According to RPBE//PBE0-D3(BJ), the gas-phase reaction Al(CH3CH(CH2)CH3)2F → AlF + CH3CH(CH3)CH2CH2CH(CH3)CH3 (remark: not checked against measurements) has a reaction enthalpy at 298 K of 60.4 kJ mol⁻¹.
According to r²SCAN, a Zn atom (bonded to 4 O; 3.59 Å from the defect) at an O vacancy holding two H (charge 0; as two H on metals; the missing O was bonded to 4 Zn; nearest metals Zn at 1.9 Å, Zn at 2.0 Å, Zn at 2.1 Å, Zn at 2.1 Å and Zn at 3.7 Å) in In-Ga-Zn oxide (amorphous, 1:1:4 metal atomic ratio) (remark: such values missed their lab check; a learned potential made the glass; includes a lasting rearrangement of the glass) has a nuclear quadrupole coupling constant C_Q of ⁶⁷Zn of 16.3 MHz and an electric field gradient asymmetry parameter of 0.44.
At the LDA level, the polar o-phase of Hf0.25Zr0.75O2 (Pca2₁) (fully relaxed Zr24Hf8O64 supercell, one special quasi-random structure) (remark: not checked against measurements) shows a bulk modulus (Voigt–Reuss–Hill average) of 229 GPa and a Hill shear modulus, GH of 113 GPa.
According to rev-vdW-DF2, CCCHCHCCC adsorbed on Ru(0001) (remark: this method missed its lab check) has an E_form using CH4 gas and H2 gas as references of 8.11 eV.